Calculated properties

formula	symmetry	system	functional	remark	result	lab value
PbSnHfZrO6	F-43m	-	DFT-PBEsol	-	hole mass (harmonic mean over directions) 0.421 m_e	-
cubic perovskite barium titanate	-	ε = +2% along [001], all other strain components zero	DFT (LDA)	doubtful: the differences between the cells may be largely numerical noise or rounding	hole mass (harmonic mean over directions) 1.095 m_e	-
Al3PAs2	P3m1	-	DFT-PBE	-	hole mass (harmonic mean over directions) 0.262 m_e	-
Ba8As4OH2	I4/mmm	-	revPBE+D3(BJ)	-	hole mass (harmonic mean over directions) 0.315 m_e	-
hawleyite (cadmium sulfide)	-	at 1 gigapascals	DFT (LDA)	-	hole mass (harmonic mean over directions) 0.280 m_e	CdS (wurtzite, zincblende) at ambient pressure: hole mass 0.8 m_e (300 K)
BaNCSCl	P21/m	-	mBJ	doubtful	hole mass (harmonic mean over directions) 3.617 m_e	-
Sn2Zn5S6Se	R3m	-	DFT-PBE	doubtful: the gap is so narrow that the bands may be inverted	hole mass (harmonic mean over directions) 0.520 m_e	-
tungsten trioxide (WO3)	P-421m	-	DFT-r2SCAN	doubtful	hole mass (harmonic mean over directions) 1.683 m_e	-
HgZnS2	P3m1	-	PBE+D4	-	hole mass (harmonic mean over directions) 0.173 m_e	-
WMo3S8	Pmm2	(010)-plane biaxial strain: +1.2%	PBE+D3(BJ)	-	hole mass (harmonic mean over directions) 0.658 m_e; energy relative to the unstrained cell 3.971 meV/atom; mean in-plane stress, positive in tension 3.256 GPa	-
InAlN2	P3m1	ε = +3% along [0001], all other strain components zero	DFT (LDA)	-	hole mass (harmonic mean over directions) 0.325 m_e	-
strontium selenogallate (SrGa2Se4)	Cccm	(010)-plane biaxial strain: +2.4%	DFT-PBEsol	-	hole mass (harmonic mean over directions) 0.669 m_e; energy relative to the unstrained cell 6.712 meV/atom; mean in-plane stress, positive in tension 1.740 GPa	-
Ca3Mn2O7	Cmcm	-2.4% uniaxial strain along [001]	DFT-PBE	-	hole mass (harmonic mean over directions) 2.247 m_e; largest spin moment on one atom 2.389 μB; energy relative to the unstrained cell 4.603 meV/atom; uniaxial stress, positive in tension -5.420 GPa	-
TaO2Br	P4/mmm	-	revPBE	doubtful	hole mass (harmonic mean over directions) 1.896 m_e	-
BaCaTi2O6	P4/mmm	keeping the BaSrTi2O6 lattice	DFT-PBEsol	doubtful	hole mass (harmonic mean over directions) 1.194 m_e	-
KLiH2S2	P-4m2	at 4 gigapascals	DFT-r2SCAN	doubtful	hole mass (harmonic mean over directions) 2.491 m_e	-
BaPbHf2O6	Pmm2	-	MS2	doubtful	hole mass (harmonic mean over directions) 1.587 m_e	-
KLaTi2O6	Amm2	-	PBE+U	doubtful	hole mass (harmonic mean over directions) 1.253 m_e	-
6H-silicon carbide	P63mc	(0001) biaxial strain, ε∥ = +2%, ε⊥ = 0	DFT-PBEsol	-	hole mass (harmonic mean over directions) 0.503 m_e; mean in-plane stress, positive in tension 11.12 GPa	SiC (6H, P63mc): hole mass 1 m_e (p-type, Hall measurements)
HAlO2	Cmc21	(010) biaxial strain, ε∥ = +1.6%, ε⊥ = 0	mBJ	doubtful	hole mass (harmonic mean over directions) 1.415 m_e	-
Cs4HgCdTe2	R-3m	(0001) biaxial strain, ε∥ = +2%, ε⊥ = 0	DFT-PBE	doubtful	hole mass (harmonic mean over directions) 0.925 m_e	-
In3AlN4	Pm	(100) biaxial strain, ε∥ = +1.5%, ε⊥ = 0	PBE+D3	-	hole mass (harmonic mean over directions) 0.187 m_e	-
Ca2TiGeN4	I-4	(001)-plane biaxial strain: -1%	DFT-PBEsol	-	hole mass (harmonic mean over directions) 2.200 m_e; energy relative to the unstrained cell 1.002 meV/atom; mean in-plane stress, positive in tension -1.123 GPa	-
PbMgFeH6	F-43m	at 12 GPa	DFT-PBE	doubtful: the gap is so narrow that the bands may be inverted	hole mass (harmonic mean over directions) 1.009 m_e	-
W3MoSe8	P-6m2	-	DFT-PBEsol	-	hole mass (harmonic mean over directions) 0.864 m_e	-
Pb3ZrSn2O9	P4/mmm	keeping the Pb3ZrTi2O9 lattice	DFT-PBEsol	doubtful	hole mass (harmonic mean over directions) 0.514 m_e	-
B3P2As	I-4m2	-	DFT-PBEsol	-	hole mass (harmonic mean over directions) 0.260 m_e	-
La2Ag2Hf3O10	I4/mmm	-	DFT (LDA)	doubtful	hole mass (harmonic mean over directions) 2.398 m_e	-
lithium metagermanate (Li2GeO3)	Cmc21	-	DFT-r2SCAN	doubtful	hole mass (harmonic mean over directions) 2.833 m_e	-
InGaS2	P-6m2	uniaxial [1-100] strain of -0.75%	PBE+D3(BJ)	-	hole mass (harmonic mean over directions) 0.359 m_e; energy relative to the unstrained cell 0.401 meV/atom; uniaxial stress, positive in tension -0.600 GPa	-
Sc2GaAlO6	Cm	-	GLLB-SC	doubtful	hole mass (harmonic mean over directions) 2.507 m_e	-
Mg3Zn2CdS3Se3	P31m	-	DFT-r2SCAN	-	hole mass (harmonic mean over directions) 0.404 m_e	-